According to r²SCAN+rVV10//rev-vdW-DF2, formation of cyclo[C(CH2CH3)(SiH2)CHCHCHCH]* and H* from cyclo[C(CH2CH3)(SiH3)CHCHCHCH]* on the CoSi2(110) facet with Co/Si termination (remark: not checked against measurements) has a ΔE_rxn (species adsorbed separately) of -0.68 eV.

According to RPBE//rev-vdW-DF2, N2H4* → 2 NH2* on Ir(100) (remark: not checked against measurements) has a ΔE_rxn (species adsorbed separately) of -2.05 eV.

At the rev-vdW-DF2 on r²SCAN+rVV10 geometries level, the reaction Ge-Se + CH3OH → Ge-OCH3 + H-Se of one molecule with one Ge-Se bond in a-GeSe (at one 2.4 Å bond picked as typical, with the attacked Ge bonded to 2 Se and 2 Ge, and the leaving Se to 2 Ge at an angle of 96° to the bond) (remark: the same calculation in r2SCAN+rVV10 missed its lab check on reaction energies; a learned potential made the glass; the search may have missed a lower form) shows a ΔrE relative to the infinitely separated molecule and glass, negative if exoergic of 1.21 eV.

At the r²SCAN on r²SCAN+rVV10 geometries level, the reaction Si-O + CH3OH → Si-OCH3 + H-O of one molecule with one Si-O bond in organosilicate glass (SiCOH) with one methyl group to each Si (modelled as Si22C22O33H66) (lowest found in a search over such bonds) (remark: the same calculation in r2SCAN+rVV10 missed its lab check on reaction energies; the glass is a bond-switching model) shows a ΔrE relative to the infinitely separated molecule and glass, negative if exoergic of -0.15 eV.